At the ωB97M-V//r2SCAN+rVV10 level, the reaction Ga* + 3 F* + HBr(g) → Ga vacancy + GaF2Br(g) + HF(g) at a top Ga atom (originally bonded to 5 F) on GaF3(01-12) surface at its five-coordinated site (2.01 nm² cell) (remark: r2SCAN+rVV10 missed its lab check on which materials etch) shows an energy change of the overall reaction per etched atom of 3.97 eV.